First-principles data

1. YbNb(PO4)2 in C2/m: r²SCAN volume 12.8 Å³ per atom